DFT results

A 2D form of ZrTe5 (zirconium pentatelluride) (+0.8% in-plane biaxial strain) was studied in DFT (r2SCAN), where its E_vac − EF equals 4.52 eV.
Within LAK, CdHg6Se3Te4 in R3m (remark: doubtful: it includes the strain energy of another functional's geometry) is found to have an E_form of -0.10 eV per atom.
V2O2Te in I41md (at 15 GPa) was studied in SCAN, where its net magnetization equals 0.41 μ_B/atom.
YScGa4N6 in Cm (-0.8% equibiaxial strain in (100)) was studied in B3LYP, where its calculated minimum direct band gap equals 4.376 eV.